According to HSE06 on r2SCAN geometries, a Zn atom (bonded to 5 O; 3.89 Å from the defect) at an O vacancy holding one H (charge -1; as H on metal; the missing O was bonded to 1 In, 1 Ga and 1 Zn; nearest metals Zn at 2.0 Å, In at 2.1 Å, Ga at 2.2 Å, Ga at 2.6 Å and Ga at 2.9 Å) in amorphous form of InGaZnO4 (remark: such values missed their lab check; a learned potential made the glass; it may ionize in a larger cell; metals trap two of the electrons, and in HSE06 such forms are almost never as stable as charge +1) has a ⁶⁷Zn C_Q of -28.4 MHz.